According to r²SCAN, a Ge dangling bond (backed by three Si) with added H near the interface of SiO2 on relaxed Si0.75Ge0.25(001) (0.6 Å from interface 2 on the Si₀.₇₅Ge₀.₂₅ side) (remark: one site in one model; a lower structure may be missing; the same calculation in HSE06 missed its lab check) has a binding energy (positive if bound) relative to interstitial H 8.6 Å into the Si0.75Ge0.25 (Fermi level at the VBM of Si0.75Ge0.25) of 2.02 eV, a binding energy (positive if bound) relative to interstitial H 8.6 Å into the Si0.75Ge0.25 (Fermi level at mid-gap of Si0.75Ge0.25) of 2.33 eV and a binding energy (positive if bound) relative to interstitial H 8.6 Å into the Si0.75Ge0.25 (Fermi level at the CBM of Si0.75Ge0.25) of 1.79 eV.